InGa2AlO6 in R3, -2.4% biaxial strain in the (0001) plane by GGA-PBEsol => electron effective mass 0.26 m_e